Calculated properties

## AgPdZr [P6₃/mmc], neutral Zr on the Pd site (Zr_{Pd}), 36-atom host supercell, chemical potentials taken from the elemental phases
DFT-r2SCAN results
remark: doubtful: the cell's symmetry or starting geometry may have kept it from a lower structure
formation energy: 2.68 eV

## In2AlPAs2 [I-4m2]
DFT-HSE06 results
calculated widest gap near the Fermi level: 1.413 eV
calculated gap between filled and empty levels: 1.413 eV

## SnLaO [P4/nmm], (100) facet, 8.1 Å thick layer
MACE-MPA-0 (machine-learned potential) results
surface energy: 0.65 J/m2

## Zn2SnAs3 [Cc], (010) surface, 18.3 Å film
PET-MAD-S 1.6 (machine-learned potential) results
surface energy: 0.69 J/m2

## ThK₄O₄ [C2/m], neutral K-site vacancy (V_{K}) (5-fold site), 27-atom supercell
BEEF-vdW results
net spin moment of the cell: 1 μB
largest spin moment on one atom: 0.135 μB

## Be₂LiNaP₂ [P3̄m1], (112̄0) facet, 3.6 Å thick layer
DFT-PBEsol results
mean distance to the nearest neighbour: 2.312 Å
distance between the film's outermost nuclei: 3.330 Å
shortest distance between two atoms: 2.106 Å

## Ta3Ir [Pm-3n], Mn substituting for Ta, 1 in 24
DFT-r2SCAN results
remark: doubtful
substitution energy: 0.85 eV

## CdCa₂O₃ [Immm]
DFT-HSE06 results
calculated smallest direct gap: 4.111 eV